Q: What does r²SCAN give for Hf₂Mo₃Si (P6₃/mmc, No. 194)?
A: The bulk modulus is 193 GPa.

Task: estimate the perturbation theory (r2SCAN) result for Ag₂GaBO₄ (I-4, No. 82).
Answer: electronic permittivity, as AMSET was given it 4.5